Simulation summary

[HSE06] Zr4NiGa (I422), (100) surface, 10.0 Å film: work function φ = 3.05 eV